Formula, Symmetry, System, Theory, Remark, a_iso(²⁷Al) [MHz], Axial hyperfine coupling constant b of ²⁷Al with A∥ = a + 2b [MHz]
alpha-Al2O3, R-3c, "La on Al's site, charge +1, spin 1/2, about C1 symmetry, nucleus: Al with 6 O at 1.78 to 2.05 Å, 2.01 Å from the atom with the most spin", HSE06, the isotropic part lacks core polarization, -12.3, 0.62
wurtzite AlN, P63mc, "vacancy of Al, charge 0, spin 3/2, about C3v symmetry, nucleus: Al with 4 N at 1.86 to 1.89 Å, 1.86 Å from the atom with the most spin, mean of 6 alike", DD-PBE0 on HSE06 geometries, the isotropic part lacks core polarization, -8.31, 0.39